AFQMC on cohesion (against r2SCAN) predicts that Li$_{2}$CaSiO$_{4}$ (lithium calcium orthosilicate) (I-42m) has an AFQMC correction to the cohesive energy of -0.01 eV/atom.
PBE gives Y$_{3}$FeCd$_{3}$Sb$_{2}$ (P-62m) a net magnetization of 0.0 μB/atom.